DFT results

Crystal; Symmetry; Case; Theory; Result
BaIn4Bi2; C2/m; -; DFT-HSE06; calculated VBM–CBM gap 0.0 eV
AgCuHfSe3; Cmcm; -; DFT-r2SCAN; electron effective mass 0.36 mₑ
Cu2TeI3Br3; P1; -; r2SCAN+D3(BJ); "max. Γ phonon freq. (computed cell) 204.2 1/cm; mixing energy relative to Cu2TeBr6 and Cu2TeI6 in the R-3 structure 4.619 meV atom⁻¹"
HgSnSTe; C2/m; lattice parameters set to PbSnSTe values; SevenNet-l3i5 (machine-learned potential); lowest zone-center optical phonon frequency (negative if imaginary) -75.69 1/cm